Compound  System  Functional  Remark  Result
an isolated pair of neutral F and Y atoms  lowest electronic state found, relative to the separate atoms  scalar-relativistic LDA  not checked against measurements  potential energy of interaction with the atoms 0.15 Å apart 11513.5 eV; potential energy of interaction with the atoms 0.2 Å apart 6761.6 eV; potential energy of interaction with the atoms 0.25 Å apart 4267.6 eV; potential energy of interaction with the atoms 0.3 Å apart 2797.3 eV; potential energy of interaction with the atoms 0.35 Å apart 1901.3 eV; potential energy of interaction with the atoms 0.4 Å apart 1339.0 eV
free pair of neutral boron and lutetium atoms  lowest electronic state found, relative to the separate atoms  scalar-relativistic Hartree-Fock  not checked against measurements  potential energy of interaction with the atoms 1.6 Å apart 3.531 eV; potential energy of interaction with the atoms 1.8 Å apart 0.494 eV; potential energy of interaction with the atoms 2 Å apart -1.011 eV
free pair of neutral iron and lead atoms  lowest electronic state found, relative to the separate atoms  scalar-relativistic CCSD(T)  not checked against measurements  potential energy of interaction with the atoms 0.8 Å apart 476.9 eV; potential energy of interaction with the atoms 0.9 Å apart 297.4 eV
free pair of neutral copper and antimony atoms  lowest electronic state found, relative to the separate atoms  scalar-relativistic LDA  not checked against measurements  potential energy of interaction with the atoms 2.2 Å apart -2.771 eV
free pair of neutral zirconium and rhenium atoms  lowest electronic state found, relative to the separate atoms  scalar-relativistic ωB97M-V  not checked against measurements; lacks spin-orbit coupling, which matters here  potential energy of interaction with the atoms 1.1 Å apart 132.1 eV; potential energy of interaction with the atoms 1.2 Å apart 78.97 eV; potential energy of interaction with the atoms 1.3 Å apart 46.15 eV; potential energy of interaction with the atoms 1.4 Å apart 25.79 eV; potential energy of interaction with the atoms 1.5 Å apart 13.33 eV; potential energy of interaction with the atoms 1.6 Å apart 5.961 eV
free pair of neutral chlorine and arsenic atoms  lowest electronic state found, relative to the separate atoms  scalar-relativistic PBE0  not checked against measurements  potential energy of interaction with the atoms 1.8 Å apart -1.557 eV; potential energy of interaction with the atoms 2 Å apart -3.032 eV
free pair of neutral platinum and gold atoms  lowest electronic state found, relative to the separate atoms  scalar-relativistic r²SCAN  not checked against measurements  potential energy of interaction with the atoms 1 Å apart 344.3 eV; potential energy of interaction with the atoms 1.1 Å apart 216.9 eV
free pair of neutral boron and rubidium atoms  lowest electronic state found, relative to the separate atoms  scalar-relativistic ωB97M-V  not checked against measurements  potential energy of interaction with the atoms 0.4 Å apart 811.0 eV; potential energy of interaction with the atoms 0.45 Å apart 590.1 eV; potential energy of interaction with the atoms 0.5 Å apart 439.7 eV; potential energy of interaction with the atoms 0.6 Å apart 261.4 eV; potential energy of interaction with the atoms 0.7 Å apart 165.9 eV; potential energy of interaction with the atoms 0.8 Å apart 107.9 eV
free pair of neutral hydrogen and silicon atoms  lowest electronic state found, relative to the separate atoms  scalar-relativistic MP2  not checked against measurements  potential energy of interaction with the atoms 1.2 Å apart -1.696 eV
free pair of neutral oxygen and zinc atoms  lowest electronic state found, relative to the separate atoms  scalar-relativistic Hartree-Fock  not checked against measurements  potential energy of interaction with the atoms 0.9 Å apart 53.98 eV; potential energy of interaction with the atoms 1 Å apart 33.11 eV; potential energy of interaction with the atoms 1.1 Å apart 19.95 eV; potential energy of interaction with the atoms 1.2 Å apart 11.68 eV; potential energy of interaction with the atoms 1.3 Å apart 6.644 eV; potential energy of interaction with the atoms 1.4 Å apart 3.648 eV
an isolated pair of neutral P and Ti atoms  lowest electronic state found, relative to the separate atoms  scalar-relativistic MP2  not checked against measurements  potential energy of interaction with the atoms 1.8 Å apart -0.579 eV
free pair of neutral fluorine and rhodium atoms  lowest electronic state found, relative to the separate atoms  scalar-relativistic PBE0  not checked against measurements  potential energy of interaction with the atoms 1.1 Å apart 28.66 eV; potential energy of interaction with the atoms 1.2 Å apart 15.53 eV; potential energy of interaction with the atoms 1.3 Å apart 7.404 eV; potential energy of interaction with the atoms 1.4 Å apart 2.389 eV; potential energy of interaction with the atoms 1.5 Å apart -0.667 eV; potential energy of interaction with the atoms 1.6 Å apart -2.400 eV